DFT results

We ran PBEsol ΔSCF on r2SCAN+rVV10 geometries on an N atom (bonded to N, and to Hf of the surface) of intact adsorbed N2 on (001) facet of monoclinic-phase HfO2, fluorinated to 7.6 bridging F per nm² (coverage 0.95 per nm²) (remark: not checked against measurements; one of several forms of this termination; the surface is metastable, as it has a lower form; less sure, as electrons probably drifted into a level that the hole pulls down) and found that its core-level N 1s binding-energy shift (relative to N bonded to N in gaseous N2) is -1.39 eV.